DFT results

Calculations on W4STe7 (space group #8) with HSE06 yield a calculated largest eigenvalue gap in the neighborhood of the Fermi level of 1.036 eV and a calculated energy gap between occupied and unoccupied states of 1.036 eV.
With HSE06, we obtain for the YRhGa(010) surface (space group #62) (6.4 Å film) (remark: doubtful: it includes the strain energy of another functional's geometry) a surface energy of 1.38 J/m^2.
Calculations on FePTe (space group #14) with EV93 yield a calculated direct gap Eg,dir of 0.916 eV.
Calculations on Sr2WO5 (space group #5) with r²SCAN yield a formation energy per atom of -2.90 eV/atom.
Calculations on S substituting for N (next to 4 Hf and 2 Zr) in HfZr3TiN5 (space group I4mm) (1 in 25) with PBEsol (remark: doubtful: two programs disagree under PBEsol) yield a substitution energy E_sub of 2.75 eV.
Calculations on the Cd2SeTe(010) surface (space group #26) (7.7 Å film) with vdW-DF3-opt1 yield an EA of 4.48 eV.
Calculations on O replacing N (site 3 of 6) in In2Al2N3Sb (space group #6) (1 in 12) with HSE06 (remark: doubtful: it includes the strain energy of another functional's geometry) yield a substitution energy E_sub of -2.55 eV.
Calculations on Mn replacing Fe (site 1 of 3) in Fe3Co2Ni3 (space group #99) (16.7% Mn) with r²SCAN yield an average DOS within approximately ±0.4 eV of the Fermi level of 0.820 states/eV per atom, a DOS spin polarization near EF of -64.23 %, a net spin magnetization integrated over the cell of 28.15 μB and a highest spin moment of any atom of 3.216 μB.
Calculations on the (0001) surface of MoRu2 (space group P63/mmc) (19.6 Å film) with HSEsol yield a work function Φ of 4.60 eV.
With r²SCAN, we obtain for the Ti4Nb4Ir(100) surface (space group #139) (9.6 Å film) an average DOS within approximately ±0.2 eV of the Fermi level of 1.054 states/eV per atom.
With r2SCAN+D3(BJ)-ATM+SOC, we obtain for the BaYPt2P2(11-20) surface (space group #164) (10.3 Å film) a surface energy of 1.34 J/m^2.
Calculations on Pb4Cd2Te5Se (space group #12) with PET-MAD-S 1.6 (machine-learned potential) yield an incompressibility of 41 GPa.
Calculations on In5N2P2Sb (space group #119) with LDA yield an average DOS within approximately ±0.4 eV of the Fermi level of 0.212 states/eV per atom.
With HSEsol+SOC, we obtain for MgRuGa (space group #107) a calculated band-gap energy of 0.00 eV.
Calculations on Zr4NiS8 (space group #12) with PBEsol+DMFT yield a calculated band-gap energy of 0.00 eV.
With r²SCAN, we obtain for Sc replacing Sn in LiNbO3-type ZnSnO3 (space group #161) (1 in 8) a unit cell dimension a of 5.257 Å, a unit-cell parameter c of 14.07 Å, an average distance from the dopant site to its 6 nearest neighbors of 2.110 Å and a per-atom volume change ΔV/V0 of -0.107 %.